tetragonal Sn2ZrTiO6 in P4mm by LDA+U (remark: doubtful: it relaxed to a cell whose proportions differ from the given one's by over 8%) => hole effective mass (harmonic mean over directions) 0.468 m_e
cubic Al4AsP3 in P-43m by PBEsol => hole effective mass (harmonic mean over directions) 0.321 m_e, Hill-averaged shear modulus GH 44.17 GPa, Hill-averaged Young's modulus 112.6 GPa, frequency of the highest optical mode at Γ in the computed cell 423.1 cm^-1, mixing energy relative to AlAs and AlP in the F-43m structure 5.261 meV atom⁻¹, Hill-averaged Poisson ratio 0.274